Simulation summary

| crystal | symmetry | case | functional | remark | result |
|---|---|---|---|---|---|
| GeSb2S4 | R3m | - | HSE06 | doubtful: the step to a band edge, which was taken from another method's bands, may not hold here | calculated minimum direct band gap 0.307 eV |
| CsAsF6 | R-3 | - | PET-MAD-S 1.6 (machine-learned potential) | - | cell volume per atom 17 Å^3/atom |
| 1T-niobium ditelluride | P-3m1 | shear strain of +3.38% between the [1-100] and [0001] directions | optB88-vdW | - | DOS near EF (about ±0.2 eV) 0.706 states/eV per atom; avg. Fermi velocity vF 4.085 10⁵ m/s; strain energy per atom 1.307 meV per atom; shear stress τ 0.422 GPa |
| SnZn2GeO6 | R3 | at 4 GPa | PBE | - | lattice parameter a 5.182 Å; cell parameter along the c axis 13.91 Å; mass density 6.439 g cm⁻³; mean nearest-neighbor separation 1.961 Å; shortest O–neighbor distance in the first coordination shell 1.898 Å; maximum first-shell O–neighbour separation r_max 2.258 Å |